Simulation summary

As2 Pd2 Sr1 (I4/mmm, #139) by DFT (r2SCAN) => shear modulus 38 GPa, Young modulus 99 GPa
Mg2Zr6N9 (Cmc21) by DFT (r2SCAN) => shear modulus 120 GPa, Young modulus 303 GPa
La1 O4 Pa1 (R-3m, #166) by DFT (r2SCAN) => shear modulus 80 GPa, Young modulus 210 GPa
monoclinic nickel diphosphide by DFT (r2SCAN) => shear modulus 76 GPa, Young modulus 189 GPa
Co3 Ni2 Pt4 (C2/m, #12) by DFT (r2SCAN) => shear modulus 89 GPa, Young modulus 235 GPa
CaGeO3 (R-3) by DFT (r2SCAN) => shear modulus 71 GPa, Young modulus 185 GPa [measured: CaGeO3 (perovskite, Pnma): shear modulus = 109 GPa (isotropic aggregate)]
La2 Ni4 Sc1 Th1 (Pmm2, #25) by DFT (r2SCAN) => shear modulus 21 GPa, Young modulus 56 GPa
As2 Ir2 Se1 Te1 (P21, #4) by r2SCAN+rVV10 => shear modulus 105 GPa, Young modulus 260 GPa
Mn2 Ni1 O6 Ti1 (R-3, #148) by r2SCAN+U => shear modulus 85 GPa, Young modulus 222 GPa
Se2 Sr1 Te1 Tl4 (I4/mcm, #140) by r2SCAN+rVV10 => shear modulus 16 GPa, Young modulus 40 GPa
Ca1 O8 Sr1 U2 (P2/m, #10) by DFT (r2SCAN) => shear modulus 60 GPa, Young modulus 160 GPa
Ta4Rh13Pt3 (P4/mmm) by DFT (r2SCAN) => shear modulus 140 GPa, Young modulus 361 GPa
O6 Tl2 W1 (P321, #150) by r2SCAN+U => shear modulus 29 GPa, Young modulus 80 GPa
KBiS2 (Fd-3m) by r2SCAN+rVV10 => shear modulus 28 GPa, Young modulus 70 GPa
Ba3 Na1 S3 Si1 (I-43m, #217) by DFT (r2SCAN) => shear modulus 20 GPa, Young modulus 50 GPa
Ni2InSn2Sb (R-3m) by DFT (PBEsol) => shear modulus 35 GPa, Young modulus 94 GPa
F7 Ga1 Pb1 (P3121, #152) by DFT (r2SCAN) => shear modulus 20 GPa, Young modulus 48 GPa
BaIn2Se4 (Pnma) by r2SCAN+rVV10 => shear modulus 25 GPa, Young modulus 67 GPa
Ag8Au2Te5Br30 (P-1) by DFT (r2SCAN) => shear modulus 4 GPa, Young modulus 10 GPa
Cs1 Hg1 (P-1, #2) by r2SCAN+rVV10 => shear modulus 3 GPa, Young modulus 9 GPa
beta-indium iodate by DFT (r2SCAN) => shear modulus 17 GPa, Young modulus 44 GPa
Ge6 Si1 Sn1 (I-42m, #121) by r2SCAN+rVV10 => shear modulus 52 GPa, Young modulus 125 GPa
B8 Cd1 Hg3 O24 Sn4 (R-3, #148) by r2SCAN+rVV10 => shear modulus 49 GPa, Young modulus 134 GPa
Ag1 Sr4 Te5 (P3m1, #156) by DFT (r2SCAN) => shear modulus 12.6 GPa, Young modulus 33.6 GPa
Al1 Mo1 Nb1 O6 (Cmmm, #65) by r2SCAN+rVV10 => shear modulus 121 GPa, Young modulus 313 GPa
Al9 Ru16 Ta7 (P4/mmm, #123) by DFT (r2SCAN) => shear modulus 138 GPa, Young modulus 351 GPa
O8 Rh2 Ta1 V1 (Imm2, #44) by r2SCAN+rVV10 => shear modulus 86 GPa, Young modulus 231 GPa
AgBi2Te4 (P-3m1) by r2SCAN+rVV10 => shear modulus 14 GPa, Young modulus 36 GPa
B2 Ba2 O6 Zn1 (C2/m, #12) by DFT (r2SCAN) => shear modulus 31.7 GPa, Young modulus 84.6 GPa
Ca2 Gd1 O3 (P-3m1, #164) by DFT (r2SCAN) => shear modulus 83 GPa, Young modulus 205 GPa
CuHgBeAlTe4 (I-4) by DFT (r2SCAN) => shear modulus 26 GPa, Young modulus 67 GPa
As7 C1 Ge1 In7 S32 (P1, #1) by r2SCAN+rVV10 => shear modulus 13 GPa, Young modulus 33 GPa